Calculated properties

Task: estimate the PET-OMat-S (machine-learned potential) result for the (100) surface of K2CuVSe4 (Fddd) (5.5 Å film).
Answer: γ$_{surf}$ 0.67 J/m^2

Q: What does PET-OMat-S (machine-learned potential) give for the (001) surface of CoSe2 (Fd-3m) (7.2 Å film)?
A: The γ$_{surf}$ is 0.39 J/m^2.

Task: estimate the r2SCAN+D3(BJ)-ATM result for PdZrGe(001) (Pnma, no. 62) (t$_{film}$ = 3.8 Å).
Answer: γ$_{surf}$ 2.22 J/m^2

Task: estimate the MACE-MPA-0 (machine-learned potential) result for Fe$_4$ZrHf$_3$(110) (P4/mmm, no. 123) (t$_{film}$ = 8.8 Å).
Answer: γ$_{surf}$ 1.90 J/m^2

Q: What does HSE06 hybrid DFT give for Mg$_2$B(11$\bar{2}$0) (P$\bar{3}$m1, no. 164) (t$_{film}$ = 9.4 Å) (remark: doubtful: it includes the strain energy of another functional's geometry)?
A: The γ$_{surf}$ is 1.25 J/m^2.

Task: estimate the PET-OMat-S (machine-learned potential) result for the (10-10) surface of Au2Cu3In (P-62m) (17.0 Å film) (remark: doubtful: the cells may differ in a second way, such as a distortion that only some of them made, so their differences needn't come from the stated change).
Answer: γ$_{surf}$ 0.82 J/m^2

Task: estimate the HSE06 hybrid DFT result for a (11$\bar{2}$0) slab of discandium carbide (Sc$_2$C) (P$\bar{3}$m1, no. 164) (t$_{film}$ = 11.5 Å) (remark: doubtful: it includes the strain energy of another functional's geometry).
Answer: γ$_{surf}$ 1.71 J/m^2

Q: What does r2SCAN meta-GGA give for PtScY(10$\bar{1}$0) (P$\bar{6}$2m, no. 189) (t$_{film}$ = 18.3 Å)?
A: The γ$_{surf}$ is 1.31 J/m^2.

Task: estimate the PET-OMAD-S (machine-learned potential) result for Sn$_6$Ru$_4$Ca(001) (I$\bar{4}$2m, no. 121) (t$_{film}$ = 9.8 Å).
Answer: γ$_{surf}$ 1.49 J/m^2

Q: What does optB88-vdW give for Ni$_5$Mn(10$\bar{1}$0) (P$\bar{6}$2m, no. 189) (t$_{film}$ = 11.1 Å) (remark: doubtful: it includes the strain energy of another functional's geometry)?
A: The γ$_{surf}$ is 2.91 J/m^2.

Task: estimate the HSE06 hybrid DFT result for AuRhLa$_3$(110) (Cmcm, no. 63) (t$_{film}$ = 11.7 Å) (remark: doubtful: it includes the strain energy of another functional's geometry).
Answer: γ$_{surf}$ 0.86 J/m^2

Task: estimate the HSE06 hybrid DFT result for rock salt strontium sulphide(110) (t$_{film}$ = 8.4 Å).
Answer: γ$_{surf}$ 0.85 J/m^2

Task: estimate the HSE06 hybrid DFT result for Ni$_4$CoSi$_{10}$(100) (I4/m, no. 87) (t$_{film}$ = 8.5 Å) (remark: doubtful: it includes the strain energy of another functional's geometry).
Answer: γ$_{surf}$ 1.71 J/m^2

Q: What does r2SCAN+D3(BJ)-ATM give for Al$_2$CuSe$_3$I(010) (Cm, no. 8) (t$_{film}$ = 3.9 Å)?
A: The γ$_{surf}$ is 0.47 J/m^2.

Task: estimate the DFT (PBEsol) result for the (001) surface of NbPtSi (Pnma) (14.7 Å film).
Answer: γ$_{surf}$ 2.47 J/m^2

Task: estimate the DFT (PBEsol) result for NiK$_3$O$_2$(100) (P4$_2$/mnm, no. 136) (t$_{film}$ = 9.0 Å).
Answer: γ$_{surf}$ 0.52 J/m^2